First-principles data

According to DFT-r2SCAN, the (110) surface of BaIr4Sb12 [Im-3] has a surface energy of 0.7 J/m².

According to r2SCAN+U, K2V(PO4)2 [P-3, #147] has a shear modulus of 26 GPa and a Young's modulus of 68 GPa.

According to DFT-r2SCAN, the (112) surface of Pt3AgSn6 [I4/mmm] has a surface energy of 0.5 J/m².

At the r2SCAN+rVV10 level, the (0001) surface of AlGeSe [R-3m] shows a surface energy of 0.1 J/m².

According to r2SCAN+rVV10, CsIn2Te4 [P-1] has a volume of 45 Å³ per atom.

At the RPBE level, NdSc7Hf8N16 [R-3m] (compare: mixture) (remark: 4f levels left out) shows a volume in RPBE of 12.19 Å³ per atom and a formation energy in RPBE of -1.604 eV per atom.

At the DFT-r2SCAN level, the (010) surface of CdZn3O4 [Pmn21] shows an ionization energy of 5.6 eV.

According to r2SCAN, with a whole hole, Sc3Ti13C8 [R-3m, #166] (element: C, hole: whole) has a first inflection of the C K edge with a whole hole of 282.1 eV, a first peak of the C K edge with a whole hole of 285.9 eV, a cross-section at the first peak of the C K edge with a whole hole of 3.028 Mb and a tallest peak of the C K edge with a whole hole of 285.9 eV.

According to DFT-HSE06, Hf3GeO8 [P-1, #2] has a calculated band gap of 5.3 eV.

At the a learned potential, on slabs that it relaxed and DFT didn't level, W3SbSe5 [Cm, #8] shows a mean surface energy of the equilibrium shape, from slabs that a learned potential relaxed and DFT didn't of 0.45 J/m², a share of the equilibrium shape on its main form of face, from slabs that a learned potential relaxed and DFT didn't of 67 %, a flatness of the equilibrium shape, from slabs that a learned potential relaxed and DFT didn't of 5.01, an elongation of the equilibrium shape, from slabs that a learned potential relaxed and DFT didn't of 1.11 and a sphericity of the equilibrium shape, from slabs that a learned potential relaxed and DFT didn't of 0.61.

According to r2SCAN+rVV10, Sr2LaAl3Sn2O12 [I41/acd, #142] has a volume of 13 Å³ per atom.

According to DFT-r2SCAN, Zn3OH2(OH)2 [Imm2] has a formation energy of -0.9 eV per atom.

At the DFT-r2SCAN level, Ba4Mg(CN2)4F2 [P21/c, #14] shows a magnetic moment of 0.0 μB per atom.

According to r2SCAN+U, MnTi3O8 [P2] has a bulk modulus of 231 GPa.

At the DFT-HSE06 level, BiCuI4 [P4122, #91] shows a calculated band gap of 2.2 eV.

According to DFT-r2SCAN, MnRh2Ga2Al2 [R-3m, #166] has an energy above competing phases of 69 meV/atom, a cohesive energy of 4.53 eV/atom and a states at Fermi level of 0.31 per eV per atom.